r2SCAN+rVV10 run on orthorhombic caesium uranate (Cs₂UO₄) (space group Pnma, #62) finished: E_f = -2.71 eV/atom [experiment: Cs2UO4 (I4/mmm): formation enthalpy -461 kcal/mol, or -2.856 eV/atom (298 K)]
r2SCAN+rVV10 run on rhombohedral SnMg₂Se₂I₂ (space group R3̄m, #166) finished: E_f = -1.03 eV/atom
DFT-r2SCAN run on orthorhombic AlNiZr₂Si₃Te₂ (space group C222₁, #20) finished: E_f = -0.71 eV/atom
r2SCAN+U run on triclinic Mn₈LuSr₇Se₈O₄₈ (space group P1, #1) finished: E_f = -1.84 eV/atom
DFT-HSE06 run on orthorhombic NbCsTeO₆ (space group Ima2, #46) finished: E_f = -1.93 eV/atom
r2SCAN+rVV10 run on BiCuS2 (space group Pnma) finished: E_f = -0.37 eV/atom [experiment: formation enthalpy -138.2 kJ/mol (298 K, EMF)]
r2SCAN+U run on cubic Mo₅O₁₂ (space group Ia3̄d, #230) finished: E_f = -1.93 eV/atom
DFT-r2SCAN run on tetragonal ZnBaSi (space group I4₁md, #109) finished: E_f = -0.38 eV/atom
HSE06+D3 run on Bi2GeS4 (space group R-3m) finished: E_f = -0.33 eV/atom
r2SCAN+rVV10 run on hexagonal Sn₇V₁₂HfCsSb₇ (space group P6̄m2, #187) finished: E_f = -0.27 eV/atom
DFT-r2SCAN run on cubic Cd₃Pt (space group Pm3̄m, #221) finished: E_f = -0.23 eV/atom
DFT-r2SCAN run on trigonal Mg₂LaPN₄ (space group P3₁21, #152) finished: E_f = -1.21 eV/atom
r2SCAN+U run on monoclinic tungsten(IV) oxide (WO₂) (space group P2₁/c, #14) finished: E_f = -1.84 eV/atom [experiment: formation enthalpy -589.5 kJ/mol, or -2.037 eV/atom (298.15 K)]
r2SCAN+rVV10 run on triclinic yttrium metaborate (YB₃O₆) (space group P1̄, #2) finished: E_f = -2.98 eV/atom
DFT-HSE06 run on Ni7O8 (space group Fm-3m) finished: E_f = -1.37 eV/atom
DFT-r2SCAN run on orthorhombic CoHfSi (space group Pnma, #62) finished: E_f = -0.80 eV/atom
DFT-r2SCAN run on monoclinic NbHf₄C₄N (space group C2/m, #12) finished: E_f = -1.21 eV/atom
DFT-r2SCAN run on hexagonal In₃Hf₄C₂ (space group P6̄m2, #187) finished: E_f = -0.71 eV/atom
HSE06+D3 run on hexagonal dirubidium sulfide (Rb₂S) (space group P6₃/mmc, #194) finished: E_f = -1.02 eV/atom [experiment: Rb2S (Fm-3m): formation enthalpy -83.2 kcal/mol, or -1.2 eV/atom (298 K)]
r2SCANh run on triclinic PdCd₇Ag₁₆Ge₈S₃₂ (space group P1, #1), without spin polarization finished: E_f = -0.45 eV/atom
DFT-PBEsol run on cubic Cu₃LaO₄ (space group Pm3̄n, #223) finished: E_f = -1.45 eV/atom
DFT-r2SCAN run on cubic ZrHf₃CN₃ (space group Pm3̄m, #221) finished: E_f = -1.74 eV/atom
r2SCAN+rVV10 run on tetragonal BiSn₂Ga (space group I4̄2d, #122) finished: E_f = 0.05 eV/atom
DFT-PBEsol run on hexagonal LaC₆ (space group P6₃/mmc, #194) finished: E_f = -0.17 eV/atom